{"compound": "orthorhombic RuIr2O7", "space_group": "#20", "method": "r2SCAN+rVV10", "crystal density [g/cm^3]": 9.51, "energy of cohesion [eV per atom]": 5.11, "DOS at the Fermi level [per eV per atom]": 0.473}
{"compound": "fluorite-type PtAl2", "space_group": "Fm-3m", "system": "(211) surface", "method": "r2SCAN meta-GGA", "vacuum work function [eV]": 4.21}
{"compound": "(101)-oriented tetragonal Ca2SnS4 surface", "space_group": "#122", "method": "r2SCAN+rVV10", "E_surf [J/m2]": 0.60}
{"compound": "(10-11)-oriented hexagonal Ti2WB2C2 surface", "space_group": "#187", "method": "r2SCAN meta-GGA", "E_surf [J/m2]": 2.78}